Simulation summary

Crystal & System & Method & Remark & Result \\
\hline
β-Si3N4(0001) with 6.0 NH2 and 6.0 NH per nm² & band of the antisymmetric Si-N stretch of N bonded to Hf and two Si (one mode per cell) at the reacting site after the step N-HfCl2(NH2)* + NH3 → N-HfCl(NH2)2* + HCl (earlier: HfCl4 binds at N-H and loses Cl as HCl, then NH3 replaces the grafted group's Cl with NH2, releasing HCl), 1.5 nm² cell & r2SCAN+rVV10 & such values missed their lab check in r2SCAN+rVV10; the product may have lower forms & harmonic vibrational frequency 1080 cm⁻¹; harmonic freq. (deuterated, H → D) 1078 cm⁻¹ \\
hydroxylated α-Al2O3(0001) slab bearing 15.3 bridging OH per square nanometer of surface & band of the antisymmetric C-H stretch of CH3 bonded to O (4 modes per cell) at the reacting site after the step O-H* + SiPh(OMe)3 → O-SiPh(OMe)2* + MeOH, 1.4 nm² cell & r2SCAN+rVV10 & such values missed their lab check in r2SCAN+rVV10; the product may have lower forms & harmonic freq. (intensity-weighted avg.) 3073 cm⁻¹; anharmonic wavenumber estimated from a Morse potential 2940 cm⁻¹; harmonic freq. (deuterated, H → D) 2280 cm⁻¹ \\